DFT results

r2SCAN+SOC predicts that Sc<sub>2</sub>ZrAlC (space group P4/mmm, no. 123) has a DOS near E<sub>F</sub> (about ±0.2 eV) of 0.379 states/eV per atom.
optPBE-vdW gives MgScPt (space group I4mm) (on the lattice of MgScNi) a DOS near E<sub>F</sub> (about ±0.2 eV) of 0.610 states/eV per atom, an avg. Fermi velocity v<sub>F</sub> of 4.708 10⁵ m/s, an intraband plasma frequency ω<sub>p</sub> (isotropic average) of 4.890 eV, an intraband plasma frequency ω<sub>p</sub> (E ∥ ab) of 4.697 eV, a ħω_p,c of 5.253 eV and an orientationally averaged ρλ figure of merit of 11.75 10⁻¹⁶ Ω m².
LDA (VWN) gives Y<sub>2</sub>PtAg (space group Amm2, no. 38) a DOS near E<sub>F</sub> (about ±0.2 eV) of 0.647 states/eV per atom and an avg. Fermi velocity v<sub>F</sub> of 4.249 10⁵ m/s.
LDA gives Cd<sub>2</sub>Zr<sub>2</sub>Zn (space group I4/mmm, no. 139) (same cell size and shape as Mg<sub>2</sub>Zr<sub>2</sub>Zn) a DOS near E<sub>F</sub> (about ±0.2 eV) of 0.700 states/eV per atom.
PBEsol gives MgSc<sub>3</sub>Ag<sub>2</sub> (space group P4/mmm, no. 123) (same cell size and shape as MgSc<sub>3</sub>Pd<sub>2</sub>) a DOS near E<sub>F</sub> (about ±0.2 eV) of 0.986 states/eV per atom.
PBEsol gives IrPd<sub>2</sub>NiGe<sub>2</sub> (space group P-4m2, no. 115) a DOS near E<sub>F</sub> (about ±0.2 eV) of 0.386 states/eV per atom, a Hill-averaged shear modulus G<sub>H</sub> of 49.90 GPa, an E<sub>Hill</sub> of 137.8 GPa, an elastic stiffness constant C<sub>11</sub> of 231.5 GPa, an elastic stiffness constant C<sub>12</sub> of 168.2 GPa and an elastic stiffness constant C<sub>13</sub> of 156.5 GPa.
HSE06 gives Ag<sub>4</sub>Zn<sub>2</sub>InGa (space group Cmmm, no. 65) ([001] axis strained uniaxially by +0.75%) a DOS near E<sub>F</sub> (about ±0.2 eV) of 0.245 states/eV per atom.
LDA gives Ti3Ni2Zn3 (space group P-62m) (on the lattice of Ti3Ni2Au3) a DOS near E<sub>F</sub> (about ±0.2 eV) of 0.945 states/eV per atom.
r2SCAN predicts that Au3Cd2 (space group I4/mmm) has a DOS near E<sub>F</sub> (about ±0.2 eV) of 0.254 states/eV per atom.
PBEsol+D3(BJ) gives SnPb<sub>2</sub>CGe<sub>2</sub> (space group I-4m2, no. 119) (sheared by +1.8% between the [001] and [110] axes) a DOS near E<sub>F</sub> (about ±0.2 eV) of 0.276 states/eV per atom.
r2SCAN+SOC gives Pt<sub>3</sub>Cd<sub>2</sub> (space group P-3m1, no. 164) a DOS near E<sub>F</sub> (about ±0.2 eV) of 0.550 states/eV per atom.
MS-B86bl predicts that Ta3Sn (space group Cmcm) has a DOS near E<sub>F</sub> (about ±0.2 eV) of 0.821 states/eV per atom.
vdW-DF2 predicts that Li3IrO4 (space group Cmmm) (remark: not the ground state) has a DOS near E<sub>F</sub> (about ±0.2 eV) of 0.159 states/eV per atom, a spin polarisation of the electronic states near the Fermi level of -53.33 % and a maximum site-projected spin moment of 0.926 Bohr magnetons.
PBEsol gives TiHfCAs (space group P-6m2, no. 187) a DOS near E<sub>F</sub> (about ±0.2 eV) of 0.594 states/eV per atom, a Hill-averaged shear modulus G<sub>H</sub> of 83.22 GPa, an E<sub>Hill</sub> of 216.0 GPa, an elastic stiffness constant C<sub>11</sub> of 234.8 GPa, an elastic stiffness constant C<sub>12</sub> of 143.5 GPa and an elastic stiffness constant C<sub>13</sub> of 137.3 GPa.
HSE06 gives CoPtGe2Si2 (space group R-3m) a DOS near E<sub>F</sub> (about ±0.2 eV) of 0.181 states/eV per atom.
HSE06 gives SrIrNiZn (space group R3m, no. 160) a DOS near E<sub>F</sub> (about ±0.2 eV) of 0.391 states/eV per atom and an avg. Fermi velocity v<sub>F</sub> of 5.592 10⁵ m/s.